{"formula": "non-crystalline In-Ga oxide of metal composition In:Ga = 3:1", "case": "In atom (bonded to 5 O at 2.05 to 2.19 Å), no defects, quench #3", "xc": "r2SCAN", "remark": "such values missed their lab check, which had only other elements; a learned potential made the glass", "¹¹⁵In quadrupole coupling C_Q (eQV_zz/h) [MHz]": 268, "quadrupolar asymmetry": 0.67}
{"formula": "CHCHC(O)CHCC* dissociation to CCHC(O)CHCC* + H* at the (211) surface of rhodium", "xc": "optB88-vdW//rev-vdW-DF2", "remark": "not checked against measurements", "reaction energy relative to isolated adsorbed species, without coadsorbate interactions [eV]": -0.23}
{"formula": "reaction AsFCl(g) + e⁻ → AsCl⁻(g) + F(g)", "xc": "CCSD(T)//ωB97X-D3(BJ)", "remark": "not checked against measurements", "thermodynamic threshold (T = 0 K) [eV]": 3.04}
{"formula": "C2H6_ads on ruthenium (10-15)", "xc": "rev-vdW-DF2", "longest intra-adsorbate C-H bond length [Å]": 1.13, "intra-adsorbate C–C bond length [Å]": 1.52}
{"formula": "a free-standing (110) film of 8 cation layers cut from cubic (fluorite, Fm-3m) CeO2", "case": "with 1 NH3 taken up on each face per 42 Å² cell", "xc": "r2SCAN+rVV10", "remark": "not checked against measurements", "diagonal component of the surface stress tensor along the 5.43 Å cell edge (tension positive) [N/m]": -0.31, "tension-positive surface stress at right angles to the cell's 5.43 Å side [N/m]": 3.10, "magnitude of the surface stress f_xy (x along the 5.43 Å cell edge) [N/m]": 0.01}
{"formula": "Fe adatom on free-standing 1H-WSe2 monolayer with a WSe_6 vacancy, one W removed with all six nearest Se", "xc": "rev-vdW-DF2 on r2SCAN+rVV10 geometries", "remark": "the same calculation in r2SCAN+rVV10 missed its lab check; the empty opening is metastable", "E_bind at the most favourable binding site, free-atom reference, positive when bound [eV]": 5.34, "energy of the most strongly bound site measured from the adatom state on the pristine sheet [eV]": -3.80}
{"formula": "O adatom on free-standing monolayer h-BN", "xc": "HSE06", "remark": "the conduction band edge is a weakly bound state; such values missed their lab check", "donor ionization energy (+1/0) [eV]": 7.09, "(0/-1) level's depth below the conduction band minimum [eV]": 2.45, "(-1/-2) level's depth below the conduction band minimum [eV]": -0.67}
{"formula": "4H-SiC", "sg": "P63mc", "case": "vacancy of C, in its lowest form at each charge", "xc": "DD-r2SCAN", "remark": "not checked against measurements", "defect relaxation volume in charge state +2 at E_F = E_VBM [Å3]": -0.1, "ΔV_rel (q = +2, E_F = E_C) [Å3]": 0.8, "strain derivative of the defect formation energy, dE_f/dε, for biaxial tension in the (001) plane, q = +2, E_F at the VBM [meV/%]": -49, "∂E_form/∂ε for [100] uniaxial loading with free lateral relaxation, tensile strain positive, charge +2, Fermi energy at the VBM [meV/%]": -20}